- ZrNbSe₄ (space group I4̄m2), -0.5% [001] uniaxial strain: GGA-PBEsol average strain perpendicular to the loading direction 0.026 %
- Ga₂BP₃ (space group P3m1), (0001) biaxial strain, ε∥ = -2.25%, ε⊥ = 0: TPSSh theoretical min. direct gap 1.789 eV
- Pt₂Pd₂Hg (space group Immm): PET-OMat-S (machine-learned potential) frequency of the lowest Γ-point optical mode (negative values denote imaginary frequencies) 56.38 cm-1
- SrNiSn2Si (space group I4mm): HSE12s frequency of the lowest Γ-point optical mode (negative values denote imaginary frequencies) 100.5 cm-1
- LiTiRhPb (space group F4̄3m), at 10 GPa: HLE16 birefringence (ne − no) 0.000
- CdHgC₄N₄SeS₃ (space group P1): r²SCAN highest zone-center phonon frequency of the computed cell 2202 cm-1, energy relative to the composition-weighted average of CdHgC₄N₄Se₄ and CdHgC₄N₄S₄ in their I4̄ forms 0.096 meV/atom
- Ba₃OTe₂ (space group P3̄m1): MS0 directional harmonic mean hole mass ⟨1/mh*⟩⁻¹ 0.497 mₑ
- NbCo₅ (space group P6̄2m): HSE (remark: doubtful: the cell isn't fully relaxed) theoretical electronic band gap 0.0 eV
- InAl₂N₃ (space group P3̄m1), at 1.5 GPa: r²SCAN a 2.995 Å, lattice parameter c 7.439 Å, density ρ 6.058 g cm⁻³, mean nearest-neighbor separation 2.091 Å, min. In–1NN distance 2.264 Å, longest In–X distance (X = first-shell neighbor) 2.264 Å
- Cu2Al3 (space group P-3m1), +3.6% shear strain between [11-20] and [0001]: r²SCAN (remark: without LO-TO splitting) maximum zone-center phonon frequency (no LO-TO splitting) 361 cm-1
- B₂Al₂NP₃ (space group C2): GGA-PBEsol atomic volume 13 Å^3/atom
- SrAuLiSi₂ (space group I4̄m2): PET-OMAD-S (machine-learned potential) (remark: without LO-TO splitting) maximum zone-center phonon frequency (no LO-TO splitting) 406 cm-1